First-principles data

Formula, Case, Theory, Remark, Result
amorphous In-Ga-Zn oxide (In:Ga:Zn = 5:1:6), "O atom (bonded to 2 In and 1 Zn; 3.13 Å from the defect) at interstitial H (charge -1; as H on metal; nearest metals Zn at 1.6 Å, Zn at 1.7 Å, In at 2.7 Å, In at 3.4 Å and Ga at 3.6 Å)", HSE06 on r²SCAN geometries, such values missed their lab check; a learned potential made the glass; usually not the lowest form at this charge; includes a lasting rearrangement of the glass, electric quadrupole coupling constant C_Q of the O-17 nucleus 4.33 MHz
amorphous InGaZnO4, "O atom (bonded to 2 In, 1 Ga and 1 Zn; 3.67 Å from the defect) at an O vacancy (charge 0; the missing O was bonded to 1 In, 1 Ga and 1 Zn; nearest metals In at 1.8 Å, Zn at 1.9 Å, Ga at 2.3 Å, In at 2.9 Å and In at 3.5 Å)", HSE06 on r²SCAN geometries, such values missed their lab check; a learned potential made the glass, electric quadrupole coupling constant C_Q of the O-17 nucleus 2.06 MHz
amorphous Ga-Zn oxide (Ga:Zn = 5:1), "O atom (bonded to 3 Ga; 2.17 Å from the defect) at an O vacancy (charge +2; the missing O was bonded to 3 Ga and 1 Zn; nearest metals Ga at 2.1 Å, Ga at 2.3 Å, Ga at 2.8 Å, Zn at 2.9 Å and Ga at 3.1 Å)", DFT (r2SCAN), such values missed their lab check; a learned potential made the glass; includes a lasting rearrangement of the glass, electric quadrupole coupling constant C_Q of the O-17 nucleus 5.07 MHz; electric field gradient asymmetry parameter 0.24
amorphous In-Ga-Zn oxide (In:Ga:Zn = 1:2:1), "O atom (bonded to 2 Ga and 1 Zn; 3.31 Å from the defect) at an O vacancy (charge +2; the missing O was bonded to 1 Ga and 3 Zn; nearest metals Zn at 2.2 Å, Zn at 2.4 Å, Ga at 2.7 Å, Zn at 2.9 Å and In at 3.5 Å)", HSE06 on r²SCAN geometries, such values missed their lab check; a learned potential made the glass, electric quadrupole coupling constant C_Q of the O-17 nucleus 4.93 MHz
a-InZnO (In:Zn = 1:3), "O atom (bonded to 1 In and 3 Zn; 4.00 Å from the defect) at an O vacancy (charge 0; the missing O was bonded to 1 In and 3 Zn; nearest metals Zn at 1.7 Å, Zn at 1.9 Å, In at 2.2 Å, Zn at 2.4 Å and Zn at 3.1 Å)", HSE06 on r²SCAN geometries, such values missed their lab check; a learned potential made the glass; it may ionize in a larger cell, electric quadrupole coupling constant C_Q of the O-17 nucleus 3.71 MHz
"amorphous mixed oxide of indium, gallium and zinc in the atomic proportions 1:1:4", "O atom (bonded to 1 Ga and 2 Zn; 2.96 Å from the defect) at an O vacancy holding one H (charge -1; as H on metal; the missing O was bonded to 1 Ga and 2 Zn; nearest metals Zn at 1.6 Å, Zn at 1.7 Å, Zn at 2.1 Å, Zn at 2.2 Å and Zn at 3.3 Å)", LAK on r²SCAN geometries, "such values missed their lab check; a learned potential made the glass; it may ionize in a larger cell; metals trap two of the electrons, and in HSE06 such forms are almost never as stable as charge +1; includes a lasting rearrangement of the glass", electric quadrupole coupling constant C_Q of the O-17 nucleus 4.17 MHz
amorphous In-Ga-Zn oxide (In:Ga:Zn = 1:3:6), "O atom (bonded to 1 Ga and 3 Zn; 3.36 Å from the defect) at an O vacancy holding one H (charge -1; as H on metal; the missing O was bonded to 2 Ga and 2 Zn; nearest metals Ga at 1.3 Å, Zn at 1.8 Å, Zn at 2.0 Å, Zn at 3.1 Å and Ga at 3.6 Å)", HSE06 on r²SCAN geometries, "such values missed their lab check; a learned potential made the glass; metals trap two of the electrons, and in HSE06 such forms are almost never as stable as charge +1; includes a lasting rearrangement of the glass", electric quadrupole coupling constant C_Q of the O-17 nucleus 2.50 MHz
amorphous In-Ga-Zn oxide (In:Ga:Zn = 1:1:2), "O atom (bonded to 1 In, 1 Ga and 2 Zn at 1.88 to 2.31 Å), defect-free, quenched sample 5", HSE06 on r²SCAN geometries, "such values missed their lab check; a learned potential made the glass; the sign means little, as η is near 1", electric quadrupole coupling constant C_Q of the O-17 nucleus -3.59 MHz
"amorphous mixed oxide of indium, gallium and zinc in the atomic proportions 2:2:1", "O atom (bonded to 2 In, 1 Ga and 1 Zn; to 1 In, 1 Ga and 2 Zn without the defect; 3.22 Å from the defect) at interstitial H (charge +1; as a hydroxyl; nearest metals In at 2.5 Å, In at 2.7 Å, In at 2.7 Å, In at 2.7 Å and Zn at 2.7 Å)", DFT (r2SCAN), such values missed their lab check; a learned potential made the glass; includes a lasting rearrangement of the glass, electric quadrupole coupling constant C_Q of the O-17 nucleus -3.17 MHz; electric field gradient asymmetry parameter 0.57
amorphous Ga2O3, "O atom (bonded to 3 Ga at 1.86 to 1.96 Å), defect-free, quenched sample 4", r²SCAN with semicore states, such values missed their lab check; a learned potential made the glass, electric quadrupole coupling constant C_Q of the O-17 nucleus 5.71 MHz
amorphous In-Ga-Zn oxide (In:Ga:Zn = 2:3:1), "O atom (bonded to 1 In and 2 Ga at 1.91 to 2.13 Å), defect-free, quenched sample 1", HSE06 on r²SCAN geometries, such values missed their lab check; a learned potential made the glass, electric quadrupole coupling constant C_Q of the O-17 nucleus 5.63 MHz
amorphous In2O3, "O atom (bonded to 3 In; 3.61 Å from the defect) at interstitial H (charge -1; as a hydroxyl; nearest metals In at 2.7 Å, In at 2.8 Å, In at 2.9 Å, In at 3.0 Å and In at 3.1 Å)", LAK on r²SCAN geometries, "such values missed their lab check; a learned potential made the glass; it may ionize in a larger cell; metals trap two of the electrons, and in HSE06 such forms are almost never as stable as charge +1", electric quadrupole coupling constant C_Q of the O-17 nucleus 4.56 MHz
"amorphous mixed oxide of indium, gallium and zinc in the atomic proportions 1:3:2", "O atom (bonded to 1 Ga and 2 Zn; 3.00 Å from the defect) at an O vacancy holding two H (charge 0; as two H on metals; the missing O was bonded to 2 In and 1 Ga; nearest metals In at 1.8 Å, Ga at 1.8 Å, In at 2.3 Å, Ga at 3.1 Å and Ga at 3.2 Å)", LAK on r²SCAN geometries, such values missed their lab check; a learned potential made the glass, electric quadrupole coupling constant C_Q of the O-17 nucleus 4.25 MHz
a-InGaO (In:Ga = 2:1), "O atom (bonded to 2 In and 1 Ga; 3.06 Å from the defect) at an O vacancy holding one H (charge -1; as H on metal; the missing O was bonded to 2 In and 1 Ga; nearest metals In at 1.8 Å, In at 2.2 Å, Ga at 2.9 Å, Ga at 3.2 Å and Ga at 3.2 Å)", LAK on r²SCAN geometries, "such values missed their lab check; a learned potential made the glass; it may ionize in a larger cell; metals trap two of the electrons, and in HSE06 such forms are almost never as stable as charge +1", electric quadrupole coupling constant C_Q of the O-17 nucleus 5.73 MHz
amorphous In-Ga oxide (In:Ga = 1:1), "O atom (bonded to 1 In and 2 Ga; to 2 In and 2 Ga without the defect; 2.27 Å from the defect) at an O vacancy (charge +2; the missing O was bonded to 1 In and 2 Ga; nearest metals Ga at 1.8 Å, In at 2.3 Å, Ga at 2.7 Å, Ga at 2.8 Å and In at 3.2 Å)", DFT (r2SCAN), such values missed their lab check; a learned potential made the glass; includes a lasting rearrangement of the glass, electric quadrupole coupling constant C_Q of the O-17 nucleus -3.56 MHz; electric field gradient asymmetry parameter 0.87
amorphous In-Ga-Zn oxide (In:Ga:Zn = 1:4:1), "O atom (bonded to 2 Ga and 2 Zn; 2.46 Å from the defect) at an O vacancy holding one H (charge -1; as H on metal; the missing O was bonded to 3 Ga; nearest metals Ga at 1.8 Å, Ga at 2.0 Å, Ga at 2.3 Å, In at 2.8 Å and Ga at 2.9 Å)", HSE06 on r²SCAN geometries, "such values missed their lab check; a learned potential made the glass; metals trap two of the electrons, and in HSE06 such forms are almost never as stable as charge +1; includes a lasting rearrangement of the glass", electric quadrupole coupling constant C_Q of the O-17 nucleus 3.19 MHz
a-GaZnO (Ga:Zn = 1:2), "O atom (neighbours Ga at 1.86 Å (which has 4 O), Ga at 1.88 Å (4 O), Zn at 2.02 Å (4 O); 3.78 Å from the defect) at an O vacancy (charge 0; the missing O was bonded to 1 Ga and 2 Zn; nearest metals Zn at 1.4 Å, Ga at 1.5 Å, Zn at 2.2 Å, Ga at 3.2 Å and Ga at 3.5 Å)", HSE06 on r²SCAN geometries, "such values missed their lab check; a learned potential made the glass; the sign means little, as η is near 1", electric quadrupole coupling constant C_Q of the O-17 nucleus -4.49 MHz; electric field gradient asymmetry parameter 0.97
amorphous In-Ga-Zn oxide (In:Ga:Zn = 10:1:1), "O atom (bonded to 3 In; 1.69 Å from the defect) at interstitial H (charge -1; as a hydroxyl; nearest metals In at 2.6 Å, In at 2.6 Å, In at 2.6 Å, In at 2.7 Å and In at 3.4 Å)", HSE06 on r²SCAN geometries, "such values missed their lab check; a learned potential made the glass; it may ionize in a larger cell; metals trap two of the electrons, and in HSE06 such forms are almost never as stable as charge +1; the sign means little, as η is near 1", electric quadrupole coupling constant C_Q of the O-17 nucleus 4.36 MHz
"amorphous mixed oxide of indium, gallium and zinc in the atomic proportions 3:2:1", "O atom (bonded to 3 In at 2.00 to 2.16 Å) (the higher in coupling of 2 such), no defects, quench #1", LAK on r²SCAN geometries, such values missed their lab check; a learned potential made the glass, electric quadrupole coupling constant C_Q of the O-17 nucleus 4.85 MHz
a-InZnO (In:Zn = 1:1), "O atom (bonded to 3 In and 1 Zn; 3.34 Å from the defect) at an O vacancy (charge 0; the missing O was bonded to 2 In and 3 Zn; nearest metals Zn at 1.7 Å, In at 2.0 Å, Zn at 2.2 Å, Zn at 2.6 Å and In at 2.6 Å)", DFT (r2SCAN), such values missed their lab check; a learned potential made the glass, electric quadrupole coupling constant C_Q of the O-17 nucleus 2.73 MHz; electric field gradient asymmetry parameter 0.22
amorphous In-Zn oxide (In:Zn = 1:2), "O atom (bonded to 1 In and 3 Zn at 1.88 to 2.08 Å), defect-free, quenched sample 2", LAK on r²SCAN geometries, such values missed their lab check; a learned potential made the glass, electric quadrupole coupling constant C_Q of the O-17 nucleus -3.21 MHz
a-InZnO (In:Zn = 5:1), "O atom (bonded to 4 In; 2.67 Å from the defect) at interstitial H (charge -1; as H on metal; nearest metals In at 2.0 Å, In at 2.0 Å, In at 2.7 Å, In at 3.1 Å and In at 3.2 Å)", LAK on r²SCAN geometries, such values missed their lab check; a learned potential made the glass; usually not the lowest form at this charge; includes a lasting rearrangement of the glass, electric quadrupole coupling constant C_Q of the O-17 nucleus 2.81 MHz
"amorphous mixed oxide of indium, gallium and zinc in the atomic proportions 4:1:1", "O atom (bonded to 3 In and 1 Zn at 2.08 to 2.29 Å), no defects, quench #3", DFT (r2SCAN), such values missed their lab check; a learned potential made the glass, electric quadrupole coupling constant C_Q of the O-17 nucleus 3.06 MHz; electric field gradient asymmetry parameter 0.32
amorphous In-Ga-Zn oxide (In:Ga:Zn = 4:2:3), "O atom (bonded to 3 In and 1 Zn; 2.88 Å from the defect) at an O vacancy holding one H (charge +1; as H on metal; the missing O was bonded to 1 In, 1 Ga and 2 Zn; nearest metals Zn at 1.8 Å, Zn at 2.1 Å, In at 2.5 Å, Ga at 2.9 Å and Zn at 3.4 Å)", HSE06 on r²SCAN geometries, "such values missed their lab check; a learned potential made the glass; the sign means little, as η is near 1", electric quadrupole coupling constant C_Q of the O-17 nucleus -2.47 MHz